Calculated properties

| compound | symmetry | method | result |
|---|---|---|---|
| Y3RuCu | Pmmn, no. 59 | r2SCAN | free-carrier plasma energy without interband screening 2.90 eV; lowest of the three principal unscreened plasma energies 2.60 eV; lowest plasmon frequency 11.21 eV; plasmonic figure of merit −ε′/ε″ at 633 nm 0.01; solar-weighted absorptance of an optically thick sample 41 %; T_vis of a 10 nm film 23 % |
| LaPd4P2 | P42/mnm, no. 136 | r2SCAN | free-carrier plasma energy without interband screening 3.36 eV; lowest of the three principal unscreened plasma energies 2.84 eV; lowest plasmon frequency 15.50 eV; plasmonic figure of merit −ε′/ε″ at 633 nm 0.04; solar-weighted absorptance of an optically thick sample 45 %; T_vis of a 10 nm film 31 % |
| MgPd2Al3 | P6/mmm, no. 191 | r2SCAN | free-carrier plasma energy without interband screening 4.31 eV; lowest of the three principal unscreened plasma energies 3.55 eV; lowest plasmon frequency 15.31 eV; plasmonic figure of merit −ε′/ε″ at 633 nm 1.0; solar-weighted absorptance of an optically thick sample 31 %; T_vis of a 10 nm film 28 % |
| Ru2NbSn | I4/mmm, no. 139 | r2SCAN | free-carrier plasma energy without interband screening 4.01 eV; lowest of the three principal unscreened plasma energies 2.10 eV; lowest plasmon frequency 20.83 eV; solar-weighted absorptance of an optically thick sample 45 %; T_vis of a 10 nm film 11 %; energy width ΔE of the hyperbolic window 0.49 eV |